{"formula": "SiH2I2 adsorbed on the Si-terminated CoSi2(111) surface pre-covered by 9.0 Cl nm⁻²", "case": "in-plane cell area 1.12 nm²", "xc": "optB88-vdW//rev-vdW-DF2", "remark": "the same calculation in rev-vdW-DF2 missed its lab check on clean surfaces; the surface itself rearranges; may include a further rebuilding of the surface", "adsorption energy (negative if bound) [eV]": -0.52, "change in adsorption energy from the clean surface (positive if weaker) [eV]": 0.11}
{"formula": "bond scission HCHO(a) → CH2(a) + O(a) on Ru(0001) with an ethylbenzene adlayer of 1.3 molecules/nm²", "case": "1.59 nm² cell, PhEt: ethylbenzene", "xc": "rev-vdW-DF2", "remark": "this method missed its lab check on clean surfaces' barriers", "activation barrier from the adsorbed reactant [eV]": 0.98, "reverse activation barrier from the separately adsorbed products [eV]": 2.04}
{"formula": "reaction Rh(EtCp)(cod)* → Rh(EtCp)* + cod* on Rh(211) precovered with 7.9 O per nm²", "case": "1.78 nm² cell, cod: 1,5-cyclooctadiene", "xc": "harmonic transition-state theory on optB88-vdW//rev-vdW-DF2", "remark": "the same calculation in rev-vdW-DF2 missed its lab check on clean surfaces' barriers; the layer rearranges into a higher form than its reference, and a lower one may exist; DFT didn't follow the whole path; may be too fast, as any rise to the separated fragments isn't counted", "log10 of the forward rate constant in s⁻¹ (200 °C)": -2.8, "log10 of the forward rate constant in s⁻¹ (300 °C)": 0.2, "log10 of the forward rate constant in s⁻¹ (400 °C)": 2.3, "log10 of the reaction probability per collision from the gas (300 °C, if the layer doesn't block it)": -2.6}
{"formula": "aqueous cleavage of the Si-C bond of SiF3-CH=CH2 (a cluster model of a low-k film, as made or after a plasma) by HF", "case": "associative pathway, 3 additional explicit waters, etchant concentration 1 mol/L", "xc": "ωB97M-V/SMD//B3LYP-D4", "remark": "this method missed its lab check", "gas-phase electronic part of the Gibbs energy barrier at 25 °C [kJ/mol]": 95.4, "continuum solvation part of the Gibbs energy barrier at 25 °C [kJ/mol]": -37.8, "zero-point part of the Gibbs energy barrier at 25 °C [kJ/mol]": -1.1, "thermal enthalpy part of the Gibbs energy barrier at 25 °C [kJ/mol]": 0.2, "entropic (-TΔS) part of the Gibbs energy barrier at 25 °C [kJ/mol]": 49.9}
{"formula": "gaseous MgEt2", "case": "name: diethylmagnesium", "xc": "binary-encounter-Bethe (BEB) theory on G0W0 levels//ωB97X-D3(BJ)", "remark": "not checked against measurements", "total electron-impact ionization cross section at 10 eV [Å²]": 0.459, "total electron-impact ionization cross section at 12 eV [Å²]": 1.26, "total electron-impact ionization cross section at 15 eV [Å²]": 3.41, "total electron-impact ionization cross section at 20 eV [Å²]": 7.31, "total electron-impact ionization cross section at 30 eV [Å²]": 12.4, "total electron-impact ionization cross section at 50 eV [Å²]": 15.9}
{"formula": "aqueous [Cu(C6H18N4)(H2O)]²⁺", "case": "square pyramidal, doublet, ligand bound by 4 amine N; ligand, in any protonation state: triethylenetetramine", "xc": "ωB97M-V/SMD//B3LYP-D4 with 12 explicit outer waters", "total intrinsic atomic orbital charge on the outer waters [e]": 0.27}
{"formula": "fluorinated monoclinic ZrO2(-111), with 18.0 F per nm²", "case": "recoil ejection of F from the surface, kick along the outward normal to the F atom, which has 1 F-Zr bond to the surface and is outermost, 1.33 nm² cell at 0 K", "xc": "r2SCAN+rVV10 on r2SCAN geometries", "remark": "not checked against measurements", "frozen-atom removal energy (to take neutral F far away with every atom frozen) [eV]": 6.68}
{"formula": "near-interface V_O, SiO2 on Si-strained Si0.75Ge0.25(110)", "case": "within amorphous SiO2 at 5.1 Å from interface 1, bonded neighbors of site: 2 Si, EF − EV(Si0.75Ge0.25) = 0, vs. molecular O2", "xc": "HSE06", "remark": "one site in one model; not checked against measurements", "formation energy (charge 0) [eV]": 5.44}
{"formula": "Si (silicon)", "case": "interstitial N paired with substitutional Sn, spin state with total moment 0 μB for defect charge +1 and 1 μB for defect charge 0", "xc": "DD-r2SCAN", "remark": "from an extrapolated curve; such barriers missed their lab check, and real ones can be far lower", "classical capture barrier from the configuration-coordinate curves (electron capture at charge +1) [eV]": 0.65}
{"formula": "Ga-Zn-O in the amorphous phase (Ga:Zn at. ratio 1:1)", "case": "Zn atom (bonded to 4 O at 1.90 to 1.99 Å), non-defective cell, melt-quench realization 6", "xc": "HSE06 on r2SCAN geometries", "remark": "such values missed their lab check; a learned potential made the glass", "quadrupole coupling C_Q of ⁶⁷Zn [MHz]": -10.0}
{"formula": "clean, dimerized Si0.5Ge0.5(100) with p(2x2) dimer buckling", "case": "Al atom (in C4H10AlO; bonded to O and C, and to Ge of the surface) of reacted AlMe2(OiPr) (split into C4H10AlO (on Ge and Si) and CH3 (on Si)), coverage 0.82 × 10¹⁴ cm⁻²", "xc": "PBEsol ΔSCF on r2SCAN+rVV10 geometries", "remark": "its lab check passed, but had no case like this; one random arrangement of the alloy; its calibration, in a metal, may not carry over; other products may be lower", "core-level Al 2p3/2 binding energy (from the vacuum level of the adsorbate-free surface, calibrated to one measured line) [eV]": 78.91}
{"formula": "In-Zn-O in the amorphous phase (In:Zn at. ratio 1:5)", "case": "O atom (bonded to 3 Zn; to 4 Zn without the defect; 1.54 Å from the defect) at interstitial H (charge +1; as a hydroxyl; nearest metals Zn at 2.2 Å, Zn at 2.4 Å, Zn at 2.5 Å, Zn at 2.6 Å and Zn at 3.0 Å)", "xc": "r2SCAN", "remark": "such values missed their lab check; a learned potential made the glass; includes a lasting rearrangement of the glass; the sign means little, as η is near 1", "quadrupole coupling C_Q of ¹⁷O [MHz]": -2.35, "field-gradient asymmetry η": 0.98}
{"formula": "cubic Al3Sc (scandium trialuminide)", "sg": "Pm-3m", "case": "randomly distributed Hf_Sc substitutional defects, 2.9 defects per 100 lattice sites, i.e. 12% of the Sc sublattice", "xc": "PBEsol", "density of states at the Fermi level [states/(eV atom)]": 0.33}
{"formula": "Ga-Zn-O in the amorphous phase (Ga:Zn at. ratio 5:1)", "case": "O atom (bonded to 2 Ga and 1 Zn; 3.60 Å from the defect) at an O vacancy holding two H (charge 0; as two H on metals; the missing O was bonded to 3 Ga; nearest metals Ga at 1.7 Å, Ga at 1.9 Å, Ga at 2.1 Å, Zn at 2.9 Å and Ga at 3.0 Å)", "xc": "HSE06 on r2SCAN geometries", "remark": "such values missed their lab check; a learned potential made the glass", "quadrupole coupling C_Q of ¹⁷O [MHz]": 5.77}
{"formula": "α-germanium monoselenide", "case": "Pd dopant on a Ge site", "xc": "r2SCAN+rVV10 with HSE06 band edges", "remark": "a further charge may be stable", "highest stable charge [e]": 0.00, "lowest stable charge [e]": -2}
{"formula": "cubic SrTiO3 (Pm-3m) with Hf at 12.5% of the Ti positions and a dopant density of 2.1 × 10²¹ /cm³", "case": "neutral dopants in a periodic supercell, undoped r2SCAN lattice parameters, without SOC", "xc": "r2SCAN", "remark": "the same calculation in HSE06 missed its lab check; forms that distort the whole host were lower", "calculated change in the band gap on doping (between the host-like band edges) [eV]": 0.102}